Calculated properties

| Formula | Symmetry | Case | Theory | Remark | Result |
|---|---|---|---|---|---|
| aluminum (Al) | Fm-3m | in tension along [100], other stresses relaxed | PBEsol | - | true tensile stress σ at ε = 1% 0.74 GPa; true tensile stress σ at ε = 2.5% 1.84 GPa; true tensile stress σ at ε = 5% 3.54 GPa; true tensile stress σ at ε = 7.5% 5.10 GPa; true tensile stress σ at ε = 10% 6.54 GPa; true tensile stress σ at ε = 12.5% 7.81 GPa |
| Ir | Fm-3m | under a constant hydrostatic tension of 2 GPa, in tension along [111], other stresses relaxed, stress and strain counted from the hydrostatic state | RPBE | past the first instability in r2SCAN | true tensile stress σ at ε = 7.5% 31.9 GPa; true tensile stress σ at ε = 10% 37.7 GPa; true tensile stress σ at ε = 12.5% 40.9 GPa; true tensile stress σ at ε = 15% 42.1 GPa; true tensile stress σ at ε = 17.5% 42.3 GPa; true tensile stress σ at ε = 20% 41.6 GPa |
| gallium arsenide (GaAs) | F-43m | ordered alloy formed by replacing 1 out of every 4 Ga atoms with Al, neutral Ga3AlAs4 cell of symmetry P-43m, in tension along [111], other stresses relaxed | r²SCAN | - | true tensile stress σ at ε = 1% 1.37 GPa; true tensile stress σ at ε = 2.5% 3.38 GPa; true tensile stress σ at ε = 5% 6.51 GPa; true tensile stress σ at ε = 7.5% 9.20 GPa; true tensile stress σ at ε = 10% 11.3 GPa; true tensile stress σ at ε = 12.5% 12.8 GPa |
| silicon (Si) | Fd-3m | in tension along [110], other stresses relaxed | r²SCAN | - | true tensile stress σ at ε = 1% 1.71 GPa; true tensile stress σ at ε = 2.5% 4.14 GPa; true tensile stress σ at ε = 5% 7.85 GPa; true tensile stress σ at ε = 7.5% 11.1 GPa; true tensile stress σ at ε = 10% 13.9 GPa; true tensile stress σ at ε = 12.5% 16.2 GPa |
| rhodium metal (Rh) | Fm-3m | under a constant hydrostatic pressure of 8 GPa, in tension along [100], other stresses relaxed, stress and strain counted from the hydrostatic state | PBEsol | past the first instability in r2SCAN | true tensile stress σ at ε = 27.5% 45.7 GPa; true tensile stress σ at ε = 30% 46.4 GPa; true tensile stress σ at ε = 32.5% 46.7 GPa; true tensile stress σ at ε = 35% 46.6 GPa; true tensile stress σ at ε = 37.5% 46.2 GPa; true tensile stress σ at ε = 40% 45.5 GPa |
| titanium nitride (TiN) | Fm-3m | in tension along [111], other stresses relaxed | r²SCAN | - | true tensile stress σ at ε = 1% 4.57 GPa; true tensile stress σ at ε = 2.5% 11.3 GPa; true tensile stress σ at ε = 5% 22.1 GPa; true tensile stress σ at ε = 7.5% 32.5 GPa; true tensile stress σ at ε = 10% 42.5 GPa; true tensile stress σ at ε = 12.5% 52.0 GPa |
| carbon (C) | Fd-3m | in tension along [221], other stresses relaxed | RPBE | - | true tensile stress σ at ε = 13.2% 83.5 GPa; true tensile stress σ at ε = 13.8% 83.1 GPa; true tensile stress σ at ε = 14.4% 82.5 GPa; true tensile stress σ at ε = 15% 77.8 GPa |
| silicon nitride (Si3N4) | P6_3/m | β-Si3N4-type structure, in uniaxial strain normal to (10-10), lateral lattice held | PBEsol | past the peak, where the crystal may have given way | true tensile stress σ at ε = 20.5% 46.7 GPa |
| aluminum nitride (AlN) | P6_3mc | wurtzite structure, under a constant hydrostatic tension of 2 GPa, in tension along [2-1-10], other stresses relaxed, stress and strain counted from the hydrostatic state | PBEsol | - | true tensile stress σ at ε = 15% 31.6 GPa; true tensile stress σ at ε = 16.4% 32.3 GPa; true tensile stress σ at ε = 17.5% 31.9 GPa |
| gallium nitride (GaN) | P6_3mc | ordered alloy formed by replacing 1 out of every 2 Ga atoms with Al, wurtzite structure, neutral GaAlN2 cell of symmetry P3m1, Al fills whole (0001) planes, in tension along [0001], other stresses relaxed | PBEsol | - | true tensile stress σ at ε = 15% 37.1 GPa; true tensile stress σ at ε = 16.2% 36.6 GPa; true tensile stress σ at ε = 17.5% 35.2 GPa |
| niobium (Nb) | Im-3m | in tension along [110], other stresses relaxed | RPBE | past the first instability in r2SCAN | true tensile stress σ at ε = 30% 25.5 GPa; true tensile stress σ at ε = 32.5% 25.9 GPa; true tensile stress σ at ε = 35% 26.1 GPa; true tensile stress σ at ε = 37.5% 26.2 GPa; true tensile stress σ at ε = 40% 26.1 GPa; true tensile stress σ at ε = 42.5% 25.9 GPa |
| tantalum (Ta) | Im-3m | under a constant hydrostatic tension of 2 GPa, in tension along [111], other stresses relaxed, stress and strain counted from the hydrostatic state | RPBE | - | true tensile stress σ at ε = 1% 1.84 GPa; true tensile stress σ at ε = 2.5% 4.56 GPa; true tensile stress σ at ε = 5% 8.51 GPa; true tensile stress σ at ε = 7.5% 10.9 GPa; true tensile stress σ at ε = 8.8% 11.3 GPa; true tensile stress σ at ε = 9.4% 11.3 GPa |
| InP | F-43m | under a constant hydrostatic tension of 2 GPa, in tension along [111], other stresses relaxed, stress and strain counted from the hydrostatic state | r²SCAN | - | true tensile stress σ at ε = 1% 1.06 GPa; true tensile stress σ at ε = 2.5% 2.61 GPa; true tensile stress σ at ε = 5% 5.03 GPa; true tensile stress σ at ε = 7.5% 7.15 GPa; true tensile stress σ at ε = 10% 8.83 GPa; true tensile stress σ at ε = 12.5% 9.90 GPa |
| LiTaO3 | R3c | LiNbO3-type structure, in tension along [0001], other stresses relaxed | RPBE | past the first instability in r2SCAN | true tensile stress σ at ε = 15% 21.7 GPa; true tensile stress σ at ε = 17.5% 22.2 GPa; true tensile stress σ at ε = 20% 22.0 GPa; true tensile stress σ at ε = 22.5% 21.4 GPa |
| WSi2 | I4/mmm | C11b structure, under a constant hydrostatic pressure of 4 GPa, in tension along [001], other stresses relaxed, stress and strain counted from the hydrostatic state | RPBE | past the first instability in r2SCAN | true tensile stress σ at ε = 10% 32.0 GPa; true tensile stress σ at ε = 12.5% 34.9 GPa; true tensile stress σ at ε = 15% 36.4 GPa; true tensile stress σ at ε = 17.5% 37.3 GPa; true tensile stress σ at ε = 20% 36.9 GPa; true tensile stress σ at ε = 22.5% 36.2 GPa |
| hafnia (HfO2) | P2_1/c | baddeleyite structure, axes a < b < c, β = 100°, in uniaxial strain normal to (001), lateral lattice held | r²SCAN | - | true tensile stress σ at ε = 9% 4.39 GPa |
| nickel monoaluminide (NiAl) | Pm-3m | in tension along [111], other stresses relaxed | r²SCAN | - | true tensile stress σ at ε = 1% 3.04 GPa; true tensile stress σ at ε = 2.5% 7.13 GPa; true tensile stress σ at ε = 5% 12.8 GPa; true tensile stress σ at ε = 7.5% 17.2 GPa; true tensile stress σ at ε = 10% 20.5 GPa; true tensile stress σ at ε = 12.5% 22.8 GPa |
| tungsten (W) | Im-3m | in tension along [110], other stresses relaxed | r²SCAN | - | true tensile stress σ at ε = 1% 4.13 GPa; true tensile stress σ at ε = 2.5% 9.96 GPa; true tensile stress σ at ε = 5% 19.2 GPa; true tensile stress σ at ε = 7.5% 27.1 GPa; true tensile stress σ at ε = 10% 33.3 GPa; true tensile stress σ at ε = 12.5% 38.2 GPa |
| cobalt disilicide (CoSi2) | Fm-3m | fluorite-type structure, under a constant hydrostatic tension of 2 GPa, in tension along [111], other stresses relaxed, stress and strain counted from the hydrostatic state | RPBE | past the first instability in r2SCAN | true tensile stress σ at ε = 25% 27.7 GPa; true tensile stress σ at ε = 27.5% 28.9 GPa; true tensile stress σ at ε = 30% 29.6 GPa; true tensile stress σ at ε = 32.5% 29.6 GPa; true tensile stress σ at ε = 35% 29.1 GPa; true tensile stress σ at ε = 37.5% 27.7 GPa |
| germanium (Ge) | Fd-3m | ordered alloy formed by replacing 1 out of every 2 Ge atoms with Si, neutral GeSi cell of symmetry F-43m, in tension along [111], other stresses relaxed | RPBE | - | true tensile stress σ at ε = 1% 1.48 GPa; true tensile stress σ at ε = 2.5% 3.61 GPa; true tensile stress σ at ε = 5% 6.82 GPa; true tensile stress σ at ε = 7.5% 9.56 GPa; true tensile stress σ at ε = 10% 11.7 GPa; true tensile stress σ at ε = 12.5% 13.2 GPa |
| cadmium telluride (CdTe) | F-43m | in tension along [110], other stresses relaxed | RPBE | - | true tensile stress σ at ε = 15% 3.76 GPa; true tensile stress σ at ε = 17.5% 4.05 GPa; true tensile stress σ at ε = 20% 4.27 GPa; true tensile stress σ at ε = 22.5% 4.42 GPa; true tensile stress σ at ε = 25% 4.50 GPa; true tensile stress σ at ε = 27.5% 4.53 GPa |
| boron nitride (BN) | F-43m | in tension along [110], other stresses relaxed | r²SCAN | - | true tensile stress σ at ε = 1% 8.95 GPa; true tensile stress σ at ε = 2.5% 21.3 GPa; true tensile stress σ at ε = 5% 39.0 GPa; true tensile stress σ at ε = 7.5% 53.4 GPa; true tensile stress σ at ε = 10% 64.9 GPa; true tensile stress σ at ε = 12.5% 73.7 GPa |
| tantalum nitride (TaN) | P-6m2 | WC-type structure, in tension along [10-10], other stresses relaxed | PBEsol | - | true tensile stress σ at ε = 1% 5.72 GPa; true tensile stress σ at ε = 2.5% 14.1 GPa; true tensile stress σ at ε = 5% 27.2 GPa; true tensile stress σ at ε = 7.5% 38.6 GPa; true tensile stress σ at ε = 10% 48.4 GPa; true tensile stress σ at ε = 12.5% 56.3 GPa |
| SiO2 | P3121 | α-quartz structure, in uniaxial strain normal to (0001), lateral lattice held | PBEsol | - | true tensile stress σ at ε = 48% 43.2 GPa |
| copper (Cu) | Fm-3m | under a constant hydrostatic pressure of 4 GPa, in tension along [111], other stresses relaxed, stress and strain counted from the hydrostatic state | PBEsol | - | true tensile stress σ at ε = 1% 2.54 GPa; true tensile stress σ at ε = 2.5% 6.17 GPa; true tensile stress σ at ε = 5% 11.6 GPa; true tensile stress σ at ε = 7.5% 16.3 GPa; true tensile stress σ at ε = 10% 20.2 GPa |
| MoSi2 | I4/mmm | C11b structure, under a constant hydrostatic pressure of 4 GPa, in tension along [100], other stresses relaxed, stress and strain counted from the hydrostatic state | PBEsol | - | true tensile stress σ at ε = 1% 3.80 GPa; true tensile stress σ at ε = 2.5% 9.22 GPa; true tensile stress σ at ε = 5% 17.5 GPa; true tensile stress σ at ε = 7.5% 24.6 GPa; true tensile stress σ at ε = 10% 30.6 GPa; true tensile stress σ at ε = 12.5% 35.6 GPa |
| indium antimonide (InSb) | F-43m | in tension along [100], other stresses relaxed | r²SCAN | - | true tensile stress σ at ε = 30% 10.5 GPa; true tensile stress σ at ε = 32.5% 10.3 GPa |
| MgO | Fm-3m | in tension along [111], other stresses relaxed | RPBE | - | true tensile stress σ at ε = 15% 40.6 GPa |
| Ga2O3 | C2/m | β-gallia-type structure, axes b < c < a, β = 104°, in tension along [100], other stresses relaxed | RPBE | - | true tensile stress σ at ε = 1% 1.26 GPa; true tensile stress σ at ε = 2.5% 3.00 GPa; true tensile stress σ at ε = 5% 5.50 GPa; true tensile stress σ at ε = 6.2% 6.43 GPa; true tensile stress σ at ε = 7.5% 6.92 GPa; true tensile stress σ at ε = 8.8% 6.73 GPa |
| ruthenium aluminide (RuAl) | Pm-3m | in uniaxial strain normal to (100), lateral lattice held | RPBE | - | true tensile stress σ at ε = 1.2% 3.45 GPa; true tensile stress σ at ε = 3% 8.11 GPa; true tensile stress σ at ε = 6% 14.7 GPa; true tensile stress σ at ε = 9% 20.0 GPa; true tensile stress σ at ε = 12% 24.4 GPa; true tensile stress σ at ε = 15% 27.8 GPa |
| calcium fluoride (CaF2) | Fm-3m | fluorite-type structure, in tension along [110], other stresses relaxed | PBEsol | - | true tensile stress σ at ε = 1% 0.95 GPa; true tensile stress σ at ε = 2.5% 2.31 GPa; true tensile stress σ at ε = 5% 4.40 GPa; true tensile stress σ at ε = 7.5% 6.25 GPa; true tensile stress σ at ε = 10% 7.81 GPa |
| aluminum oxide (Al2O3) | R-3c | corundum-type structure, in uniaxial strain normal to (10-10), lateral lattice held | PBEsol | - | true tensile stress σ at ε = 14.4% 36.6 GPa; true tensile stress σ at ε = 15% 36.3 GPa; true tensile stress σ at ε = 15.8% 35.5 GPa; true tensile stress σ at ε = 16.5% 35.1 GPa; true tensile stress σ at ε = 18% 33.3 GPa |